Compound, Symmetry, Case, Functional, Remark, Result
an isolated pair of neutral Br and Ta atoms, -, "lowest electronic state found, positive if the Ta end is positive", scalar-relativistic r²SCAN, -, dipole moment (0.35 Å apart) 0.82 D; dipole moment (0.4 Å apart) 0.30 D; dipole moment (0.45 Å apart) 2.34 D; dipole moment (0.5 Å apart) -2.41 D; dipole moment (0.6 Å apart) -4.15 D; dipole moment (0.7 Å apart) -3.91 D
amorphous InGaO_x (In/Ga = 1/2), -, "O atom (bonded to 1 In and 2 Ga; 3.06 Å from the defect) at an O vacancy (charge +2; the missing O was bonded to 1 In and 2 Ga; nearest metals Ga at 2.1 Å, In at 2.1 Å, Ga at 2.2 Å, Ga at 2.6 Å and Ga at 3.4 Å)", HSE06 on r²SCAN geometries, such values missed their lab check; a learned potential made the glass; includes a lasting rearrangement of the glass, quadrupole coupling C_Q of ¹⁷O 5.17 MHz
gas-phase reaction BH2(CF3) → BH2 + CF3, -, -, a collision-limit estimate on ωB97M(2)//PBE0-D3(BJ), not checked against measurements, log10 of an upper bound on the high-pressure rate constant in s⁻¹ (200 °C) -29.9; log10 of an upper bound on the high-pressure rate constant in s⁻¹ (300 °C) -21.5; log10 of an upper bound on the high-pressure rate constant in s⁻¹ (400 °C) -15.7
CoSi, P2_13, "free-standing [110] nanowire (d = 0.42 nm), 8 atoms per repeat, as Co4Si4, 300 K, current along the wire", RPBE on rescaled r²SCAN geometries, not checked against measurements; partly reconstructed from the ideal cut; another spin state competes, ballistic conductance (Fermi level shifted by -0.2 eV) 0.632 G₀; ballistic conductance (Fermi level shifted by -0.1 eV) 0.439 G₀; ballistic conductance (Fermi level shifted by +0.1 eV) 0.450 G₀; ballistic conductance (Fermi level shifted by +0.2 eV) 1.33 G₀